Relaxed structures from a DFT study of Hf(CH3O)(MeCp)2N adsorbed on Hf/N-terminated HfN(100)

They can include metastable forms and reference structures, such as a clean host or a free molecule. Learned potentials proposed many of the starting structures, and made any amorphous part.

A slab (C13H17Hf61N61O), relaxed in rev-vdW-DF2 with the first 60 atoms held:
153
Lattice="13.205 0 0 -6.2141 11.6514 0 0 0 27.5" pbc="T T F"
N 0.01 0 6
Hf 8.166 0.388 6
N 3.117 0.777 6
Hf 11.273 1.165 6
N 6.224 1.554 6
Hf 1.175 1.942 6
N 9.331 2.33 6
Hf 4.282 2.719 6
N -0.767 3.107 6
Hf 7.389 3.495 6
N 2.34 3.884 6
Hf 10.496 4.272 6
N 5.447 4.661 6
Hf 0.398 5.049 6
N 8.554 5.437 6
Hf 3.505 5.826 6
N -1.544 6.214 6
Hf 6.613 6.603 6
N 1.563 6.991 6
Hf -3.485 7.379 6
N 4.671 7.768 6
Hf -0.378 8.156 6
N 7.778 8.544 6
Hf 2.729 8.933 6
N -2.32 9.321 6
Hf 5.836 9.71 6
N 0.787 10.098 6
Hf -4.262 10.486 6
N 3.894 10.875 6
Hf -1.155 11.263 6
Hf 0.01 0 8.265
N 8.166 0.388 8.265
Hf 3.117 0.777 8.265
N 11.273 1.165 8.265
Hf 6.224 1.554 8.265
N 1.175 1.942 8.265
Hf 9.331 2.33 8.265
N 4.282 2.719 8.265
Hf -0.767 3.107 8.265
N 7.389 3.495 8.265
Hf 2.34 3.884 8.265
N 10.496 4.272 8.265
Hf 5.447 4.661 8.265
N 0.398 5.049 8.265
Hf 8.554 5.437 8.265
N 3.505 5.826 8.265
Hf -1.544 6.214 8.265
N 6.613 6.603 8.265
Hf 1.563 6.991 8.265
N -3.485 7.379 8.265
Hf 4.671 7.768 8.265
N -0.378 8.156 8.265
Hf 7.778 8.544 8.265
N 2.729 8.933 8.265
Hf -2.32 9.321 8.265
N 5.836 9.71 8.265
Hf 0.787 10.098 8.265
N -4.262 10.486 8.265
Hf 3.894 10.875 8.265
N -1.155 11.263 8.265
Hf 8.171 0.387 10.529
Hf 11.281 1.181 10.534
Hf 1.184 1.977 10.528
Hf 4.252 2.731 10.522
Hf 7.392 3.496 10.531
Hf 10.511 4.269 10.532
Hf 0.415 5.021 10.528
Hf 3.488 5.797 10.524
Hf 6.612 6.605 10.528
Hf -3.484 7.38 10.534
Hf -0.382 8.153 10.534
Hf 2.73 8.935 10.53
Hf 5.834 9.71 10.53
Hf -4.259 10.492 10.535
Hf -1.158 11.265 10.534
N 0.016 0.014 10.578
N 3.113 0.786 10.565
N 6.216 1.559 10.575
N 9.335 2.333 10.559
N -0.761 3.11 10.602
N 2.339 3.884 10.584
N 5.442 4.657 10.576
N 8.559 5.436 10.564
N -1.533 6.205 10.564
N 1.561 6.981 10.573
N 4.662 7.755 10.575
N 7.778 8.549 10.564
N -2.321 9.322 10.558
N 0.786 10.098 10.565
N 3.901 10.882 10.565
Hf 3.125 0.764 12.732
Hf 6.237 1.549 12.713
Hf 9.324 2.33 12.709
Hf 5.462 4.664 12.717
Hf 8.547 5.441 12.71
Hf -1.558 6.233 12.723
Hf 1.561 7.004 12.707
Hf 4.679 7.779 12.717
Hf 7.78 8.541 12.719
Hf -2.319 9.323 12.71
Hf 0.787 10.102 12.72
Hf 3.887 10.871 12.716
Hf 6.997 11.637 12.713
N 11.278 1.165 12.842
N 1.169 1.924 12.778
N 4.301 2.717 12.786
N 10.493 4.278 12.821
N 0.395 5.064 12.788
N 3.511 5.835 12.798
N 8.17 0.388 12.864
Hf -0.767 3.111 12.868
N 7.386 3.496 12.864
N 6.606 6.603 12.862
N -3.488 7.381 12.865
N -0.376 8.157 12.858
N 2.732 8.929 12.861
N 5.835 9.709 12.859
N -4.266 10.489 12.855
N -1.151 11.27 12.861
Hf 2.351 3.881 13.16
H 3.395 1.734 15.017
H -1.835 5.367 15.027
O -0.817 3.197 15.095
N 2.279 3.77 15.097
H -3.361 11.612 15.092
H 10.306 3.252 15.18
H -1.417 7.132 15.212
H 1.293 6.597 15.441
H 0.241 0.395 15.737
C 3.172 0.853 15.667
H 11.056 1.705 15.714
C 11.165 2.804 15.719
C -1.612 6.184 15.747
H 4.111 0.582 16.172
C 0.911 6.126 16.346
H -2.535 6.334 16.327
Hf 0.885 3.557 16.399
C 0.723 0.953 16.543
C 2.104 1.242 16.633
C -0.446 5.835 16.619
H 11.117 3.162 16.761
C 1.704 5.702 17.442
H 2.784 5.795 17.516
C 0.071 1.458 17.705
C 2.297 1.995 17.826
C -0.495 5.215 17.903
H 12.224 1.352 17.952
H 3.254 2.374 18.181
H -1.397 4.887 18.416
C 0.828 5.15 18.411
C 1.05 2.086 18.503
H 1.122 4.776 19.387
H 0.879 2.547 19.471

A slab (C13H17Hf61N61O), relaxed in rev-vdW-DF2 with the first 60 atoms held:
153
Lattice="13.205 0 0 -6.2141 11.6514 0 0 0 27.5" pbc="T T F"
N 0.01 0 6
Hf 8.166 0.388 6
N 3.117 0.777 6
Hf 11.273 1.165 6
N 6.224 1.554 6
Hf 1.175 1.942 6
N 9.331 2.33 6
Hf 4.282 2.719 6
N -0.767 3.107 6
Hf 7.389 3.495 6
N 2.34 3.884 6
Hf 10.496 4.272 6
N 5.447 4.661 6
Hf 0.398 5.049 6
N 8.554 5.437 6
Hf 3.505 5.826 6
N -1.544 6.214 6
Hf 6.613 6.603 6
N 1.563 6.991 6
Hf -3.485 7.379 6
N 4.671 7.768 6
Hf -0.378 8.156 6
N 7.778 8.544 6
Hf 2.729 8.933 6
N -2.32 9.321 6
Hf 5.836 9.71 6
N 0.787 10.098 6
Hf -4.262 10.486 6
N 3.894 10.875 6
Hf -1.155 11.263 6
Hf 0.01 0 8.265
N 8.166 0.388 8.265
Hf 3.117 0.777 8.265
N 11.273 1.165 8.265
Hf 6.224 1.554 8.265
N 1.175 1.942 8.265
Hf 9.331 2.33 8.265
N 4.282 2.719 8.265
Hf -0.767 3.107 8.265
N 7.389 3.495 8.265
Hf 2.34 3.884 8.265
N 10.496 4.272 8.265
Hf 5.447 4.661 8.265
N 0.398 5.049 8.265
Hf 8.554 5.437 8.265
N 3.505 5.826 8.265
Hf -1.544 6.214 8.265
N 6.613 6.603 8.265
Hf 1.563 6.991 8.265
N -3.485 7.379 8.265
Hf 4.671 7.768 8.265
N -0.378 8.156 8.265
Hf 7.778 8.544 8.265
N 2.729 8.933 8.265
Hf -2.32 9.321 8.265
N 5.836 9.71 8.265
Hf 0.787 10.098 8.265
N -4.262 10.486 8.265
Hf 3.894 10.875 8.265
N -1.155 11.263 8.265
Hf 8.152 0.395 10.531
Hf 11.278 1.163 10.531
Hf 1.174 1.942 10.531
Hf 4.316 2.742 10.524
Hf 7.356 3.504 10.528
Hf 10.492 4.277 10.535
Hf 0.395 5.05 10.53
Hf 3.535 5.81 10.522
Hf 6.6 6.57 10.527
Hf -3.488 7.374 10.535
Hf -0.381 8.158 10.531
Hf 2.727 8.936 10.532
Hf 5.836 9.711 10.529
Hf -4.264 10.486 10.531
Hf -1.145 11.276 10.528
N 0.013 -0.001 10.558
N 3.128 0.788 10.575
N 6.226 1.559 10.602
N 9.321 2.334 10.579
N -0.769 3.109 10.563
N 2.35 3.884 10.572
N 5.448 4.66 10.585
N 8.546 5.429 10.566
N -1.544 6.216 10.561
N 1.573 6.986 10.574
N 4.674 7.763 10.578
N 7.77 8.531 10.573
N -2.321 9.329 10.567
N 0.784 10.1 10.557
N 3.889 10.88 10.566
Hf 0.006 0.003 12.716
Hf 3.102 0.767 12.709
Hf 9.348 2.327 12.712
Hf -0.765 3.107 12.718
Hf 2.326 3.887 12.706
Hf 8.568 5.443 12.735
Hf -1.538 6.216 12.714
Hf 1.554 6.999 12.714
Hf 4.665 7.782 12.719
Hf 7.782 8.561 12.715
Hf -2.322 9.312 12.716
Hf 0.791 10.092 12.707
Hf 3.898 10.874 12.716
N 8.171 0.392 12.837
N 4.269 2.71 12.775
N 7.408 3.488 12.781
N 3.495 5.832 12.805
N 6.611 6.616 12.788
N -1.163 11.265 12.824
N 11.275 1.165 12.863
Hf 6.227 1.548 12.874
N 1.182 1.945 12.863
N 10.497 4.268 12.859
N 0.405 5.054 12.861
N -3.491 7.382 12.861
N -0.38 8.158 12.865
N 2.729 8.931 12.866
N 5.838 9.706 12.862
N -4.262 10.487 12.859
Hf 5.442 4.661 13.17
H 7.578 5.704 15.012
O 6.213 1.471 15.082
N 5.503 4.544 15.107
H 9.34 5.123 15.078
H -0.122 11.047 15.209
H 2.82 2.392 15.274
H 3.056 5.295 15.52
H 7.713 0.102 15.577
C 6.623 0.245 15.686
C 8.459 5.471 15.656
H 8.97 2.55 15.844
H 8.758 6.41 16.146
C 3.275 2.522 16.258
Hf 5.771 3.137 16.398
C 8.376 3.05 16.613
C 8.057 4.427 16.642
H 1.646 5.02 16.6
C 2.748 5.05 16.551
H 6.371 0.222 16.758
H 3.958 0.449 16.753
C 3.867 1.494 17.041
C 3.335 3.743 16.979
H 3.094 5.872 17.195
C 7.841 2.431 17.779
C 7.263 4.65 17.802
H 7.959 1.389 18.066
H 6.85 5.61 18.104
C 4.322 2.072 18.244
C 4.019 3.466 18.194
C 7.168 3.428 18.52
H 4.222 4.196 18.976
H 4.83 1.553 19.053
H 6.664 3.286 19.472

A slab (C13H17Hf61N61O), relaxed in rev-vdW-DF2 with the first 60 atoms held:
153
Lattice="13.205 0 0 -6.2141 11.6514 0 0 0 27.5" pbc="T T F"
N 0.01 0 6
Hf 8.166 0.388 6
N 3.117 0.777 6
Hf 11.273 1.165 6
N 6.224 1.554 6
Hf 1.175 1.942 6
N 9.331 2.33 6
Hf 4.282 2.719 6
N -0.767 3.107 6
Hf 7.389 3.495 6
N 2.34 3.884 6
Hf 10.496 4.272 6
N 5.447 4.661 6
Hf 0.398 5.049 6
N 8.554 5.437 6
Hf 3.505 5.826 6
N -1.544 6.214 6
Hf 6.613 6.603 6
N 1.563 6.991 6
Hf -3.485 7.379 6
N 4.671 7.768 6
Hf -0.378 8.156 6
N 7.778 8.544 6
Hf 2.729 8.933 6
N -2.32 9.321 6
Hf 5.836 9.71 6
N 0.787 10.098 6
Hf -4.262 10.486 6
N 3.894 10.875 6
Hf -1.155 11.263 6
Hf 0.01 0 8.265
N 8.166 0.388 8.265
Hf 3.117 0.777 8.265
N 11.273 1.165 8.265
Hf 6.224 1.554 8.265
N 1.175 1.942 8.265
Hf 9.331 2.33 8.265
N 4.282 2.719 8.265
Hf -0.767 3.107 8.265
N 7.389 3.495 8.265
Hf 2.34 3.884 8.265
N 10.496 4.272 8.265
Hf 5.447 4.661 8.265
N 0.398 5.049 8.265
Hf 8.554 5.437 8.265
N 3.505 5.826 8.265
Hf -1.544 6.214 8.265
N 6.613 6.603 8.265
Hf 1.563 6.991 8.265
N -3.485 7.379 8.265
Hf 4.671 7.768 8.265
N -0.378 8.156 8.265
Hf 7.778 8.544 8.265
N 2.729 8.933 8.265
Hf -2.32 9.321 8.265
N 5.836 9.71 8.265
Hf 0.787 10.098 8.265
N -4.262 10.486 8.265
Hf 3.894 10.875 8.265
N -1.155 11.263 8.265
Hf 8.135 0.4 10.523
Hf 11.275 1.165 10.531
Hf 1.189 1.939 10.531
Hf 4.299 2.69 10.528
Hf 7.372 3.465 10.525
Hf 10.496 4.274 10.528
Hf 0.4 5.049 10.534
Hf 3.502 5.822 10.534
Hf 6.614 6.604 10.53
Hf -3.487 7.378 10.53
Hf -0.375 8.161 10.535
Hf 2.726 8.934 10.534
Hf 5.84 9.707 10.529
Hf -4.255 10.501 10.533
Hf -1.146 11.298 10.528
N 0.014 0.002 10.558
N 3.122 0.778 10.6
N 6.222 1.553 10.585
N 9.325 2.326 10.576
N -0.762 3.106 10.564
N 2.35 3.874 10.564
N 5.445 4.65 10.574
N 8.545 5.424 10.575
N -1.543 6.218 10.563
N 1.563 6.992 10.558
N 4.67 7.766 10.566
N 7.785 8.55 10.565
N -2.315 9.335 10.576
N 0.782 10.107 10.564
N 3.886 10.879 10.575
Hf 0.003 -0.001 12.708
Hf 9.344 2.332 12.718
Hf -0.774 3.11 12.71
Hf 2.327 3.901 12.723
Hf 5.446 4.672 12.709
Hf 8.563 5.448 12.718
Hf -1.541 6.21 12.718
Hf 1.565 6.991 12.709
Hf 4.67 7.771 12.72
Hf 7.771 8.539 12.716
Hf -2.324 9.306 12.712
Hf 0.796 10.083 12.732
Hf 3.907 10.87 12.713
N 8.183 0.387 12.788
N 1.171 1.946 12.82
N 4.279 2.732 12.791
N 7.393 3.502 12.802
N -4.258 10.484 12.838
N -1.163 11.243 12.776
Hf 3.114 0.778 12.865
N 11.27 1.165 12.864
N 10.489 4.272 12.862
N 0.397 5.049 12.866
N 3.508 5.826 12.857
N 6.615 6.597 12.861
N -3.486 7.377 12.859
N -0.382 8.157 12.855
N 2.733 8.938 12.86
N 5.839 9.708 12.864
Hf 6.229 1.547 13.167
H 2.048 3.033 15.04
H 1.07 11.057 15.014
O 3.042 0.843 15.089
N 6.137 1.415 15.104
H 0.605 9.261 15.082
H 0.961 0.939 15.176
H 2.585 4.771 15.184
H 5.243 4.207 15.56
H -2.046 9.651 15.621
C 1.811 0.452 15.698
C 2.314 3.854 15.741
C 0.872 10.169 15.66
H -4.534 11.008 15.651
H 1.812 9.939 16.184
H 1.395 4.085 16.3
Hf 4.741 1.164 16.4
C 4.812 3.725 16.436
C -1.603 10.198 16.457
C 3.439 3.453 16.645
C -0.232 10.509 16.604
H 1.769 0.77 16.753
C 5.55 3.247 17.55
C -2.304 10.653 17.61
H 6.628 3.311 17.675
H -3.362 10.515 17.815
C -0.095 11.227 17.826
C 3.325 2.797 17.906
H 0.842 11.609 18.229
H 2.396 2.474 18.373
C 4.622 2.689 18.467
C -1.368 11.272 18.462
H 4.632 0.043 19.439
H 4.865 2.275 19.441

A slab (C13H17Hf61N61O), relaxed in rev-vdW-DF2 with the first 60 atoms held:
153
Lattice="13.205 0 0 -6.2141 11.6514 0 0 0 27.5" pbc="T T F"
N 0.01 0 6
Hf 8.166 0.388 6
N 3.117 0.777 6
Hf 11.273 1.165 6
N 6.224 1.554 6
Hf 1.175 1.942 6
N 9.331 2.33 6
Hf 4.282 2.719 6
N -0.767 3.107 6
Hf 7.389 3.495 6
N 2.34 3.884 6
Hf 10.496 4.272 6
N 5.447 4.661 6
Hf 0.398 5.049 6
N 8.554 5.437 6
Hf 3.505 5.826 6
N -1.544 6.214 6
Hf 6.613 6.603 6
N 1.563 6.991 6
Hf -3.485 7.379 6
N 4.671 7.768 6
Hf -0.378 8.156 6
N 7.778 8.544 6
Hf 2.729 8.933 6
N -2.32 9.321 6
Hf 5.836 9.71 6
N 0.787 10.098 6
Hf -4.262 10.486 6
N 3.894 10.875 6
Hf -1.155 11.263 6
Hf 0.01 0 8.265
N 8.166 0.388 8.265
Hf 3.117 0.777 8.265
N 11.273 1.165 8.265
Hf 6.224 1.554 8.265
N 1.175 1.942 8.265
Hf 9.331 2.33 8.265
N 4.282 2.719 8.265
Hf -0.767 3.107 8.265
N 7.389 3.495 8.265
Hf 2.34 3.884 8.265
N 10.496 4.272 8.265
Hf 5.447 4.661 8.265
N 0.398 5.049 8.265
Hf 8.554 5.437 8.265
N 3.505 5.826 8.265
Hf -1.544 6.214 8.265
N 6.613 6.603 8.265
Hf 1.563 6.991 8.265
N -3.485 7.379 8.265
Hf 4.671 7.768 8.265
N -0.378 8.156 8.265
Hf 7.778 8.544 8.265
N 2.729 8.933 8.265
Hf -2.32 9.321 8.265
N 5.836 9.71 8.265
Hf 0.787 10.098 8.265
N -4.262 10.486 8.265
Hf 3.894 10.875 8.265
N -1.155 11.263 8.265
Hf 8.163 0.382 10.534
Hf 11.272 1.166 10.53
Hf 1.174 1.944 10.531
Hf 4.281 2.72 10.528
Hf 7.391 3.501 10.535
Hf 10.5 4.288 10.53
Hf 0.384 5.055 10.533
Hf 3.508 5.823 10.529
Hf 6.617 6.598 10.534
Hf -3.456 7.397 10.531
Hf -0.412 8.164 10.528
Hf 2.724 8.937 10.534
Hf 5.833 9.71 10.53
Hf -4.234 10.47 10.521
Hf -1.168 11.23 10.525
N 3.12 0.771 10.578
N 6.218 1.542 10.575
N 9.331 2.336 10.564
N -0.772 3.11 10.56
N 2.335 3.888 10.566
N 5.448 4.659 10.557
N 8.567 5.451 10.564
N -1.543 6.22 10.602
N 1.553 6.994 10.578
N 4.67 7.767 10.566
N 7.786 8.544 10.573
N -2.321 9.319 10.584
N 0.777 10.089 10.565
N 3.893 10.876 10.559
N -6.194 11.645 10.575
Hf 0.001 0.006 12.716
Hf 3.11 0.79 12.718
Hf 6.227 1.568 12.715
Hf 9.331 2.317 12.71
Hf -0.762 3.1 12.709
Hf 2.342 3.881 12.717
Hf 5.439 4.661 12.711
Hf 8.534 5.423 12.726
Hf 1.578 6.986 12.712
Hf 4.671 7.767 12.719
Hf 7.766 8.544 12.707
Hf 0.803 10.103 12.734
Hf 3.899 10.874 12.713
N 10.492 4.269 12.817
N 0.4 5.053 12.846
N -3.497 7.377 12.786
N -0.359 8.148 12.778
N -4.272 10.492 12.807
N -1.155 11.279 12.783
N 8.161 0.39 12.859
N 11.272 1.165 12.863
N 1.175 1.938 12.865
N 4.282 2.713 12.86
N 7.388 3.492 12.861
N 3.505 5.824 12.86
Hf -1.542 6.213 12.868
N 6.612 6.606 12.859
N 2.73 8.928 12.858
N 5.841 9.713 12.859
Hf -2.318 9.329 13.165
H 9.411 5.133 15.02
H -0.165 10.368 15.019
O -1.622 6.152 15.094
N -2.199 9.245 15.102
H 1.609 9.821 15.079
H -1.676 4.069 15.175
H 7.654 5.607 15.17
H 8.193 8.294 15.479
H -0.125 4.82 15.699
C -1.224 4.929 15.712
C 8.584 5.376 15.723
H 1.184 7.211 15.726
C 0.721 10.142 15.661
H 1 11.078 16.167
H 8.39 4.453 16.29
Hf -1.976 7.85 16.403
C 8.664 7.887 16.373
C 0.63 7.692 16.535
C 8.948 6.522 16.614
C 0.337 9.072 16.627
H -1.573 4.878 16.757
C -4.102 8.651 17.485
H -4.184 9.73 17.587
C 0.132 7.038 17.698
C -0.41 9.263 17.824
H 0.244 5.985 17.943
C 9.574 6.44 17.893
H -0.789 10.218 18.183
H 9.898 5.524 18.384
C -3.554 7.749 18.431
C -0.494 8.015 18.501
H -3.17 8.015 19.411
H -0.944 7.842 19.473
